Simulation summary

We ran rev-vdW-DF2 on the band of the Si-H stretch of SiH bonded to Ge and two Si (one mode per cell) at the reacting site after the step SiH4(g) → SiH3* + H* (at two bonded surface atoms (bare Ge and bare Ge)) on Si(110) surface with all other sites capped by H (1.3 nm² cell) (remark: the product may have lower forms) and found that its avg. bond length (stretching bonds) is 1.507 angstrom. We ran HSE06 ΔSCF on r2SCAN geometries on an In atom (with a share of the trapped electrons; neighbours O at 2.07, 2.13 and 2.13 Å; H at 2.34 Å; nearest metal In at 2.97 Å; 1.66 Å from the defect) at an O vacancy holding one H (charge -1; as H on metal; the missing O was bonded to 3 In and 1 Zn; nearest metals In at 1.7 Å, In at 2.0 Å, In at 2.3 Å, In at 3.5 Å and In at 3.9 Å) in amorphous indium gallium zinc oxide with an atomic ratio of In:Ga:Zn = 10:1:1 (remark: not checked against measurements; a learned potential made the glass; it may ionize in a larger cell; metals trap two of the electrons, and in HSE06 such forms are almost never as stable as charge +1; without the cell's charged background, about 0.2 eV higher per unit of positive charge) and found that its In 3d chemical shift in binding energy, referenced to the average of all In sites in the defect-free film is -0.31 eV. We ran HSE on F on O's site next to a vacancy of O in α-Al2O3 (R-3c) (in its lowest form at each charge) (remark: not checked against measurements) and found that its ΔE_form at ε_vol = -1.5% (hydrostatic), q = +1, E_F at VBM is 10 meV, its ΔE_form at ε_vol = +1.5% (hydrostatic), q = +1, E_F at VBM is -18 meV, its ΔE_form (-2% biaxial strain, (001) plane, q = +1, E_F at VBM) is 56 meV, its ΔE_form (+2% biaxial strain, (001) plane, q = +1, E_F at VBM) is 100 meV, its ΔE_form (-1% strain, uniaxial stress ∥ [100], q = +1, E_F at VBM, most stable orientation) is -12 meV and its ΔE_form (+1% strain, uniaxial stress ∥ [100], q = +1, E_F at VBM, most stable orientation) is 4 meV. We ran LAK on r2SCAN geometries on a Zn atom (with a share of the trapped electrons; neighbours O at 1.95, 2.01 and 2.05 Å; nearest metal In at 2.64 Å; 5.38 Å from the defect) at interstitial H (charge -1; as a hydroxyl; nearest metals Ga at 2.5 Å, In at 2.8 Å, Zn at 3.1 Å, Ga at 3.2 Å and Zn at 5.4 Å) in low-density amorphous InGaZnO4 (5.24 g/cm³) (remark: such values missed their lab check; a learned potential made the glass; it may ionize in a larger cell; metals trap two of the electrons, and in HSE06 such forms are almost never as stable as charge +1; includes a lasting rearrangement of the glass) and found that its ⁶⁷Zn NQCC (C_Q) is 20.5 MHz and its asymmetry η_Q of the quadrupole coupling tensor is 0.54. We ran optB88-vdW//rev-vdW-DF2 on the reaction CH3C(O)O* → CH2C(O)O* + H* on Ru(0001) (remark: not checked against measurements) and found that its reaction energy for separately adsorbed reactants and products is 0.16 eV. When the gas-phase reaction SnH3(tBu) → SnH2 + isobutane is calculated with transition-state theory on ωB97M-V//PBE0-D3(BJ) (remark: not checked against measurements; unsure, as CCSD(T) disagrees), the decadic logarithm of k∞ in s⁻¹ at a temperature of 200 °C is -11.8, the decadic logarithm of k∞ in s⁻¹ at a temperature of 300 °C is -7.3 and the decadic logarithm of k∞ in s⁻¹ at a temperature of 400 °C is -4.2. We ran HSE on a Cu-for-Si substitution in alpha-quartz SiO2 (P3221) (net spin 3 μB at charge 0 and 2 μB at charge -1) (remark: such energies were too low in their lab check) and found that its classical (Franck-Condon) emission energy for radiative electron capture at charge 0 is 4.89 eV, its optical ionization energy (vertical) for electron detrapping from charge -1 is 6.75 eV, its E_em for hole capture at q = -1 (vertical, if radiative) is 1.07 eV and its vertical excitation energy from the VBM to the defect level, initial charge state 0 is 2.94 eV. We ran DD-r2SCAN on an Ag-for-Zr substitution in monoclinic ZrO2 (in its lowest form at each charge) (remark: not checked against measurements) and found that its charge-state -3 relaxation volume, Fermi level pinned to the valence band edge is 12.5 Å3, its Ω_rel for q = -3 with E_F at the conduction-band minimum is 11.6 Å3, its sensitivity of the defect formation energy to biaxial tensile strain in the (001) plane, charge state -3, electron chemical potential at the VBM is -312 meV/% and its rate of change of formation energy with axial tensile strain, stress applied along [100] only, charge -3, electron chemical potential at the valence band maximum is -168 meV/%. We ran r²SCAN on wurtzite-type ZnO with calcium substituted on 8.33% of the cation sites ((0001) film at -3% biaxial strain, one quasi-random Zn44Ca4O48 cell) (remark: not checked against measurements) and found that its electromechanical coupling factor kt² is 4.4 %. When lead niobium sulfide (PbNbS2) (P63/mmc) (r2SCAN structure) is calculated with LAK + Boltzmann transport with a constant mean free path (remark: not checked against measurements), the three-axis average of the transverse orbital MR at a field-mean free path product of 100 T nm is 1.1 %, the three-axis average of the transverse orbital MR at a field-mean free path product of 1000 T nm is 18 %, the longitudinal orbital magnetoresistance Δρ/ρ at Bℓ = 100 T nm, averaged over three axes is 0.53 % and the longitudinal orbital magnetoresistance Δρ/ρ at Bℓ = 1000 T nm, averaged over three axes is 4.9 %. When an Al atom (bonded to 3 C, and to N of the surface) of intact adsorbed AlEt3 on clean TiN(100) surface (coverage 0.86 per nm²) is calculated with PBEsol ΔSCF on r2SCAN+rVV10 geometries (remark: not checked against measurements; the hole is probably overscreened in this small cell), the core-level Al 2p3/2 binding-energy shift (relative to Al bonded to 3 C in gaseous AlEt3, after adding the adsorbate-free surface's work function) is -2.76 eV. When an O atom (bonded to 1 In, 1 Ga and 2 Zn; 3.06 Å from the defect) at an O vacancy (charge 0; the missing O was bonded to 2 In and 2 Zn; nearest metals Zn at 1.7 Å, In at 2.2 Å, In at 2.6 Å, Zn at 3.0 Å and Ga at 3.1 Å) in amorphous indium gallium zinc oxide with an atomic ratio of In:Ga:Zn = 1:1:2 is calculated with r²SCAN (remark: such values missed their lab check; a learned potential made the glass), the ¹⁷O QCC (C_Q) is 3.80 MHz and the asymmetry η_Q of the quadrupole coupling tensor is 0.79. When the band of the C-H stretch of CH3 bonded to N (the 3rd highest in wavenumber of 4 such; one mode per cell) at the reacting site after the step N-H* + Hf(NEtMe)4 → N-Hf(NEtMe)3* + HNEtMe on β-Si3N4(0001) with surface densities of 6.0 nm⁻² for NH2 and 6.0 nm⁻² for NH (1.5 nm² cell) is calculated with GGA-PBEsol (remark: not checked against measurements; the product may have lower forms; rough, from few k-points), the infrared intensity per cell, sum of the two in-plane polarizations is 8.0 km/mol. We ran r²SCAN on titanium vacancy in amorphous Ru50Ti50 (mean over sites) (remark: not checked against measurements; a learned potential made the glass; only 1 site gave a value; sites were chosen for an easy hop of the host's atom) and found that its vacancy formation energy relative to bulk Ti is 2.28 eV. We ran LAK on r2SCAN geometries on an O atom (bonded to 4 In; 3.95 Å from the defect) at interstitial H (charge -1; as a hydroxyl; nearest metals In at 2.6 Å, In at 2.6 Å, Zn at 2.7 Å, In at 2.7 Å and Zn at 2.7 Å) in a-In-Zn-O (cation ratio In:Zn = 1:1) (remark: such values missed their lab check; a learned potential made the glass; the structure isn't a minimum in HSE06; it may ionize in a larger cell; metals trap two of the electrons, and in HSE06 such forms are almost never as stable as charge +1; includes a lasting rearrangement of the glass) and found that its ¹⁷O QCC (C_Q) is 3.29 MHz. When the reaction F* + BF2* → BF3 (ligand's removal by a reducing agent's fragment; following BF3 → BF2* + F*; the grafted B is bonded to two W of the surface) on bare W(110) facet (1.13 nm² cell) is calculated with rev-vdW-DF2//r2SCAN+rVV10 (remark: not checked against measurements; a higher saddle may lie on the way), the overall reaction barrier, maximum energy rise from any state to a subsequent state, including product desorption is 0.61 eV. When the 12 non-hydroxyl O atoms (those within 4 Å of the defect) at interstitial H (charge +1; as a hydroxyl; nearest metals In at 2.5 Å, In at 2.5 Å, In at 2.6 Å, In at 2.7 Å and In at 2.8 Å) in glassy In2O3 is calculated with r²SCAN (remark: not checked against measurements; a learned potential made the glass; without the cell's charged background, about 0.2 eV higher per unit of positive charge), the mean initial-state ΔE_B(O 1s) relative to the same atoms with no defect is 0.11 eV. We ran r2SCAN+rVV10//rev-vdW-DF2 on OCHC(O)O(a) → CHC(O)O(a) + O(a) on the Cu(111) facet (remark: not checked against measurements) and found that its reaction energy for separately adsorbed reactants and products is 0.57 eV. When the intrinsic stacking fault on (111) in a random zinc-blende ZnSe0.75S0.25 alloy (without segregation) is calculated with PBEsol on r2SCAN geometries (remark: the same calculation in r2SCAN missed its lab check), the fault energy per unit area is 17.0 mJ/m². We ran r²SCAN on an O atom (bonded to 4 Zn at 1.92 to 2.01 Å) in amorphous In-Zn oxide (In:Zn = 1:3) (defect-free, quenched sample 1) (remark: such values missed their lab check; a learned potential made the glass) and found that its ¹⁷O QCC (C_Q) is 1.59 MHz and its asymmetry η_Q of the quadrupole coupling tensor is 0.62. We ran HSE06 (relaxed in HSE06) on substitutional N on the O site in amorphous In-Ga-O (In:Ga = 1:2) (at an O site originally bonded to Ga at 1.93 Å, Ga at 1.95 Å, Ga at 1.97 Å, In at 2.15 Å) (remark: a learned potential made the glass; not checked against measurements, and a related check on crystals missed; one site in one model; may include the glass's own relaxation; includes a lasting rearrangement of the glass) and found that its donor level (0/+) below E_c is 0.84 eV and its donor level (0/+) above E_v is 2.17 eV. When an O atom (bonded to 3 Ga; 2.56 Å from the defect) at an O vacancy holding two H (charge 0; as two H on metals; the missing O was bonded to 3 Ga; nearest metals Ga at 1.7 Å, Ga at 1.9 Å, Ga at 2.1 Å, Ga at 2.9 Å and Ga at 3.2 Å) in amorphous Ga2O3 is calculated with r²SCAN (remark: such values missed their lab check; a learned potential made the glass), the ¹⁷O QCC (C_Q) is 6.76 MHz and the asymmetry η_Q of the quadrupole coupling tensor is 0.34. We ran ωB97X-D3(BJ) on gaseous InO⁺ (triplet, in loosely held pieces, cation of: indium monoxide) and found that its distance between In and O is 2.921 angstrom. We ran PBE0-D3(BJ)//ωB97X-D3(BJ) on gaseous NiS⁺ (quartet, cation of: nickel monosulfide) (remark: the doublet is spin-contaminated, so the true gap may differ much) and found that its ΔE_el(quartet → doublet) is 0.21 eV.